## rhombohedral Co2CuLa (R-3m, no. 166)
r2SCAN with spin–orbit coupling results
magneto-crystalline anisotropy energy density K_MCA: -0.19 MJ/m³
magneto-crystalline anisotropy energy E_MCA: -0.043 meV per magnetic atom

## monoclinic CoNbTi4 (C2/m, no. 12)
r2SCAN with spin–orbit coupling results
magneto-crystalline anisotropy energy density K_MCA: 0.030 MJ/m³
magneto-crystalline anisotropy energy E_MCA: 0.018 meV per magnetic atom

## Ni2PtZn (P4/mmm)
r2SCAN with spin–orbit coupling results
magneto-crystalline anisotropy energy density K_MCA: -0.72 MJ/m³
magneto-crystalline anisotropy energy E_MCA: -0.11 meV per magnetic atom

## Fe2Al (I41/amd)
r2SCAN with spin–orbit coupling results
magneto-crystalline anisotropy energy density K_MCA: -0.60 MJ/m³
magneto-crystalline anisotropy energy E_MCA: -0.071 meV per magnetic atom